* diindium pentatelluride (I4/m), (1 0 0)-oriented surface, 12.0 Å film: GGA-PBEsol electron affinity 4.4 eV
* Cl₂ILi₃ (I4/mmm), (1 0 0)-oriented surface, 3.9 Å film: GGA-PBEsol electron affinity 1.9 eV
* zinc-blende GeSi, (1 1 0)-oriented surface, 9.8 Å film, hydrogen-capped: optB88-vdW electron affinity 3.4 eV
* MgO₂Zn (R3m), (112̄0)-oriented surface, 4.9 Å film: GGA-PBEsol electron affinity 3.4 eV
* BaO₄SrTi (I4mm), (1 0 0)-oriented surface, 3.9 Å film: GGA-PBE electron affinity 1.1 eV
* Bi4PO4Cl (C2/m), (010) surface, 7.7 Å film: vdW-DF-C09 electron affinity 3.5 eV
* monoclinic AlGaO₃ (C2/m), (1 0 0)-oriented surface, 5.8 Å film: rSCAN electron affinity 3.4 eV
* Al₂Ga₂InSb₅ (R3m), (112̄0)-oriented surface, 4.4 Å film: r²SCAN electron affinity 3.7 eV
* CaCN2 (R-3m), (11-20) surface, 7.4 Å film: HSE06@PBE electron affinity 1.4 eV
* rutile germanium(IV) oxide (P4₂/mnm), (0 0 1)-oriented surface, 8.7 Å film: GGA-PBE electron affinity 6.5 eV
* ClCuTe₂ (P2₁/c), 2D sheet, 2 layers: LDA electron affinity 4.7 eV
* CaO₂Pb (Pmma), (1 0 0)-oriented surface, 7.4 Å film: LAK electron affinity 1.5 eV
* nickel thiogallate, 2D sheet: GGA-PBE electron affinity 4.3 eV
* CrGeTe₃, Sb at the Ge position in a sheet, 1 in 6: GGA-PBEsol (remark: doubtful) electron affinity 4.9 eV
* CdHgSTe (R3m), (112̄0)-oriented surface, 6.7 Å film: GGA-PBE electron affinity 4.2 eV
* Ge3Si (P63mc), (10-10) surface, 3.5 Å film, hydrogen-capped: r²SCAN+rVV10 electron affinity 3.2 eV